First-principles data

unsupported (010) nanosheet comprising 6 cationic layers of orthorhombic Pca21-HfO2, polar axis c, 2×1 cell, bare, doped with 1 Al for Hf and 1 interstitial H per 53 Å² cell, dopants in the outermost cation layer at the face with the higher vacuum level before doping by one-shot HSE06 on r2SCAN+rVV10 orbitals and geometries (remark: the same calculation in r2SCAN+rVV10 missed its lab check) => Al segregation energy with respect to the middle of the slab (negative values favor segregation) -1.524 eV per Al
freestanding (001)-oriented monoclinic ZrO2 (P21/c) thin film with a thickness of 6 cation layers, 2×1 cell, bare, doped with 1 Al for Zr and 1 interstitial H per 54 Å² cell, dopants in the second cation layer by PBEsol on r2SCAN+rVV10 geometries (remark: the same calculation in r2SCAN+rVV10 missed its lab check) => Al segregation energy with respect to the middle of the slab (negative values favor segregation) -0.734 eV per Al
freestanding anatase (I41/amd) TiO2 (101) slab with 6 cation layers, 2×1 cell, bare, doped with 1 Al for Ti and 1 interstitial H per 39 Å² cell, dopants in the outermost cation layer by one-shot HSE06 on r2SCAN+rVV10 orbitals and geometries (remark: the same calculation in r2SCAN+rVV10 missed its lab check) => Al segregation energy with respect to the middle of the slab (negative values favor segregation) -0.469 eV per Al